Task: estimate the transition-state theory on optB88-vdW//r2SCAN+rVV10 result for the reaction [C3H4F3S]* + MoCl5 → Cl* + [C3H4F3S]MoCl4 at a full inhibitor layer of CF3C2H4SH (bound by CF3C2H4SH + NH2* → C3H4SF3* + NH3; 3.4 per nm²) on amorphous Si3N4 film surface with NH2 and NH site densities of 4.3 and 4.3 nm⁻², respectively (1.16 nm² cell, gas at 10 Pa) (remark: not checked against measurements; an unconfirmed saddle; its edge-sharing tetrahedra may be unusually reactive; one patch of a glass that a learned potential made; the separated products may be too high; the slab has a lower form; with estimated vibrations).
Answer: log10 of the net turnover frequency in s⁻¹ at 250 °C, neglecting competing reactions -8.2, log10 of the net turnover frequency in s⁻¹ at 400 °C, neglecting competing reactions -6.8 and log10 of the net turnover frequency in s⁻¹ at 550 °C, neglecting competing reactions -5.9

Q: What does transition-state theory on rev-vdW-DF2//r2SCAN+rVV10 give for the reaction Ru(tmm)(CO)3 → Ru(tmm)(CO)2* + CO (Ru(tmm)(CO)3 = tricarbonyl(trimethylenemethane)ruthenium) at a full inhibitor layer of butyltrihydroxysilane (bound by Si(nBu)(OH)3 → SiC4H11O3* + H*; 2.8 per nm²), less one molecule per cell, on methylated amorphous SiO2 (a model of SiOCH), with 2.8 Si-CH3 and 1.4 OH per nm² (1.45 nm² cell, gas at 10 Pa) (remark: not checked against measurements; from a constrained structure, not a true saddle; one patch of a glass that a learned potential made; the slab may have a lower form; with estimated vibrations)?
A: The log10 of the net turnover frequency in s⁻¹ at 150 °C, neglecting competing reactions is -18.4, the log10 of the net turnover frequency in s⁻¹ at 250 °C, neglecting competing reactions is -15.0 and the log10 of the net turnover frequency in s⁻¹ at 350 °C, neglecting competing reactions is -12.7.

Task: estimate the transition-state theory on r2SCAN+rVV10 result for the reaction AlMe3 → AlMe2* + Me* (AlMe3 = trimethylaluminium) at a full inhibitor layer of bis(dimethylamino)dimethylsilane (bound by SiMe2(NMe2)2 → SiC6H17N2* + ½ H2; 1.9 per nm²), less one molecule per cell, on bare Ru(0001) slab (1.57 nm² cell, gas at 10 Pa) (remark: not checked against measurements; an unconfirmed saddle; the product can fall back, so it assumes a further step that takes 1 s; with estimated vibrations).
Answer: log10 of the net turnover frequency in s⁻¹ at 150 °C, neglecting competing reactions 4.4, log10 of the net turnover frequency in s⁻¹ at 250 °C, neglecting competing reactions 3.9 and log10 of the net turnover frequency in s⁻¹ at 350 °C, neglecting competing reactions 3.4

Task: estimate the transition-state theory on rev-vdW-DF2//r2SCAN+rVV10 result for the reaction Hf(NMe2)4 → Hf(NMe2)3* + NMe2* (Hf(NMe2)4 = tetrakis(dimethylamido)hafnium) at a full inhibitor layer of butanethiol (bound by BuSH → C4H9* + S* + ½ H2; 2.7 per nm²), less one molecule per cell, on bare W(110) slab (1.48 nm² cell, gas at 10 Pa) (remark: not checked against measurements; the product can fall back, so it assumes a further step that takes 1 s; with estimated vibrations).
Answer: log10 of the net turnover frequency in s⁻¹ at 150 °C, neglecting competing reactions -3.7, log10 of the net turnover frequency in s⁻¹ at 250 °C, neglecting competing reactions -6.7 and log10 of the net turnover frequency in s⁻¹ at 350 °C, neglecting competing reactions -8.8

Q: What does transition-state theory on HSE06-D3(BJ)//r2SCAN+rVV10 give for the reaction Hf(NEtMe)4 → Hf(NEtMe)3* + NEtMe* (Hf(NEtMe)4 = tetrakis(ethylmethylamido)hafnium) on bare a-HfO2 (1.19 nm² cell, gas at 10 Pa) (remark: r2SCAN+rVV10 missed its lab check on sticking probabilities; crowded by its periodic images; one patch of a glass that a learned potential made; the adsorbed molecule has a nearly broken bond)?
A: The log10 of the net turnover frequency in s⁻¹ at 150 °C, neglecting competing reactions is 4.1, the log10 of the net turnover frequency in s⁻¹ at 250 °C, neglecting competing reactions is 4.1, the log10 of the net turnover frequency in s⁻¹ at 350 °C, neglecting competing reactions is 4.0 and the log10 of the net turnover frequency in s⁻¹ at 450 °C, neglecting competing reactions is 4.0.

Task: estimate the transition-state theory on r2SCAN+rVV10 result for the reaction O-H* + WOCl4 → O-WOCl3* + HCl on amorphous Al2O3 with 7.2 OH per nm² (1.11 nm² cell, gas at 10 Pa) (remark: this method missed its lab check on sticking probabilities; a higher saddle may lie on the way; includes a surface proton's move; one patch of a glass that a learned potential made; other bonds change too; the slab has a lower form).
Answer: log10 of the net turnover frequency in s⁻¹ at 150 °C, neglecting competing reactions 4.1, log10 of the net turnover frequency in s⁻¹ at 250 °C, neglecting competing reactions 4.1, log10 of the net turnover frequency in s⁻¹ at 350 °C, neglecting competing reactions 4.1 and log10 of the net turnover frequency in s⁻¹ at 450 °C, neglecting competing reactions 4.0